Calculated properties

DFT (LDA) predicts that monoclinic AgAu7CuSn2 (Cm, No. 8) (uniaxial ε_[100] = -2.25%, ε_⊥ = 0) has a calculated band gap of 0.0 eV. DFT-HSE06 gives TiMoNbO6 (P-31c) (remark: not the ground state) a calculated band gap of 1.3 eV.